| Formula | System | Theory | Remark | Entropy of the singlet transition state for step 2 of 2 relative to the separated reactants at 298 K and 1 bar [J/(mol K)] | ΔZPVE (TS minus isolated reactants, singlet PES, step 2 of 2) [kJ/mol] |
|---|---|---|---|---|---|
| gas-phase reaction Ru(EtCp)(dmpd) + Si(NH2)4 → Ru(EtCp)(NH2) + Si(NH2)3(CH(C(CH2)(CH3))2) | second reactant: a molecular model of an amino group; surface modeled: silicon nitride; dmpd: 2,4-dimethylpentadienyl | ωB97X-D3(BJ) | another of the model's groups binds in the highest saddle, which may lie too low | -199.0 | 8.0 |